At the r²SCAN level, an O atom (bonded to 3 In and 1 Ga; 2.40 Å from the defect) at interstitial H (charge -1; as H on metal; nearest metals Ga at 1.8 Å, In at 2.0 Å, Zn at 2.4 Å, In at 2.5 Å and Ga at 2.8 Å) in In-Ga-Zn oxide (amorphous, 3:2:1 metal atomic ratio) (remark: not checked against measurements; a learned potential made the glass; usually not the lowest form at this charge; includes a lasting rearrangement of the glass; without the cell's charged background, about 0.2 eV higher per unit of positive charge; with the core hole its sign may differ) shows an initial-state O 1s core-level binding energy shift relative to the O average in the defect-free film of 0.28 eV and an initial-state contribution to the O 1s binding energy shift, referenced to the same atom with no defect present of -0.38 eV.